Computed values

Calculations on antisite B on the N sublattice next to substitutional Mg on the B site in hexagonal boron nitride (at the measured lattice, charge +2, spin 1/2, about Cs symmetry, nucleus: B with 3 N at 1.53 to 1.62 Å, part of the defect and with the most spin) with DFT-HSE06 (remark: in a test radical the isotropic part was over 25% off the all-electron value) yield a boron-11 hyperfine tensor eigenvalue closest to zero of 140 MHz, an intermediate-magnitude principal value of the ¹¹B hyperfine tensor of 141 MHz, a ¹¹B hyperfine tensor eigenvalue of largest magnitude of 231 MHz and a part of the ¹¹B hyperfine constant a_iso due to core-electron spin polarization of -39.7 MHz.